Computed values

Within r2SCAN meta-GGA, Zn7S2Te5 [R3m] is found to have a lattice constant a of 4.189 Å and a lattice constant c of 71.66 Å.
Within r2SCAN meta-GGA, Ga_Sn (site 6 of 7) in Sn₇Ge₂Si₅ [No. 44] (1 in 14) is found to have a DOS within ~0.4 eV of EF of 0.122 states/eV per atom.
Within SevenNet-0 (machine-learned potential), neutral Al_Ge (site 2 of 5) in Zr₄AlGe₇ [No. 5] (48-atom cell, from the pure elements) is found to have a formation enthalpy of 0.02 eV.
Within HSE06+D3(BJ), neutral V_Al in AlBrI₂ [No. 8] (36-atom cell) (remark: doubtful) is found to have a net magnetic moment of the simulation cell (spin only) of 1 μ_B.
Within HISS, La₂Rh₄AlGe₃ [No. 115] is found to have a DOS within ~0.4 eV of EF of 0.475 states/eV per atom.
Hf₂V₂C₃N [No. 12] was studied in r2SCAN meta-GGA, where its cell volume per atom equals 10.5 Å3/atom.
Within DFT (PBEsol), Ge_Ga (14-fold site) in MnCo₄Ga₃ [No. 166] (1 in 12) is found to have a lattice constant a of 4.003 Å, a lattice constant c of 19.66 Å, a mean distance between the dopant and its 14 nearest neighbours of 2.611 Å and a ΔV/V (per-atom volumes) of 0.102 %.
Ta₃V₅Mo₄Os₄ [No. 215] was studied in DFT (PBEsol), where its DOS within ~0.4 eV of EF equals 0.520 states/eV per atom and its mixing enthalpy with respect to Fm3̄m Ta₂MoOs and Fm3̄m V₂MoOs equals 41.99 meV atom⁻¹.